Calculated properties

Crystal & Space group & System & Theory & Remark & Result \\
\hline
vitreous Ga$_{2}$O$_{3}$ & - & one H2 molecule, static, min.-energy site, 1 cell, d(center–nearest atom) = 2.44 Å in pristine glass, min. contact d(H···O) = 2.29 Å & r2SCAN+rVV10 & a learned potential made the glass; for the intact gas, which may also react with the glass & net AIM charge on the molecule 0.00 e; intramolecular bond length 0.748 Å; largest shift in position of a host atom 0.19 Å; strain energy of the glass network 0.04 eV \\
amorphous SiO$_{2}$ surface with an OH density of 4.1 nm⁻² & - & reaction O-[C4H12NSi]* + Hf(NEtMe)4 → O-Hf(NEtMe)3* + [C4H12NSi]NEtMe (Hf(NEtMe)4 = tetrakis(ethylmethylamido)hafnium) at a full inhibitor layer of bis(dimethylamino)dimethylsilane (bound by SiMe2(NMe2)2 + H* → SiC4H12N* + C2H7N; 2.1 per nm²), simulation cell cross-section 1.45 nm² & optB88-vdW//r2SCAN+rVV10 & not checked against measurements; one patch of a glass that a learned potential made; the slab has a lower form & energy of the adsorbed products relative to the separated reactants -0.06 eV \\
intermetallic TiAl & P4/mmm & unsupported (001) film with a thickness of 0.61 nm, made, 3 atomic layers thick, Al-terminated on both sides, indices refer to the four-atom unit cell & RPBE on rescaled r2SCAN geometries & not checked against measurements & energy per atom relative to the bulk crystal at 0 K (excess atoms referenced to Al metal) 0.388 eV per atom; surface energy per nominal area at 0 K (excess atoms referenced to Al metal) 1.15 J m⁻² \\
I⁻ formation from gaseous SnBrI by electron-induced ion-pair dissociation, leaving SnBr⁺ & - & - & B2GP-PLYP-D3(BJ)//ωB97X-D3(BJ) & not checked against measurements & minimum energy thermochemically required for the reaction at 0 K 6.88 eV \\